First-principles data

Within r²SCAN, the (Vac_O + K_Sn) complex in alpha-tin monoxide (q = +1) is found to have a Bader charge of Sn (mean over 2 atoms 3.9 Å from the defect's centre) of 1.33 e, a Bader charge of O (one atom 4.1 Å from the defect's centre) of -1.31 e, a Bader charge of Sn (mean over 2 atoms 4.7 Å from the defect's centre) of 1.31 e, a Bader charge of O (one atom 4.8 Å from the defect's centre) of -1.31 e, a Bader charge of Sn (mean over 2 atoms 5.4 Å from the defect's centre) of 1.31 e and a Bader charge of O (one atom 5.9 Å from the defect's centre) of -1.31 e.